## As1 Bi3 Ga4 [P-43m, no. 215]
DFT (r2SCAN) results
cell parameter a: 6.181 angstrom

## ZrMoSi4C6 [Pmm2], neutral C-on-Si antisite (site 3 of 4), 48-atom cell
DFT (r2SCAN) results
mean outward displacement of first-shell atoms from the defect site: -0.230 angstrom
maximum change in position of a host atom: 0.295 angstrom

## Fe3 Mn1 Ni2(110) surface [P4mm, no. 99], 4.0 Å film
HSE12s results
electron work function: 4.3 eV

## As3 B5 P1 Sb1(11-20) surface [R3m, no. 160], 5.1 Å film
hybrid DFT (HSE06) results
calculated energy band gap: 0.0 eV

## Bi1 C2 Ge1 Ti4(11-20) surface [P-6m2, no. 187], 7.9 Å film
vdW-DF2 results
remark: doubtful: it includes the strain energy of another functional's geometry
surface energy per unit area: 1.2 J m-2

## Ga2 In1 Sn1(101) surface [P4/nmm, no. 129], 12.3 Å film
DFT (r2SCAN) results
remark: doubtful
DOS within ~0.2 eV of EF: 0.428 states/eV per atom

## Ag1 Ga2 Sc2(010) surface [C2/m, no. 12], 4.2 Å film
DFT (PBEsol) results
surface energy per unit area: 1.5 J m-2

## Hf1 Ni2 Si2 [I4/mmm, no. 139]
DFT (r2SCAN) results
atomic volume: 13 Å3/atom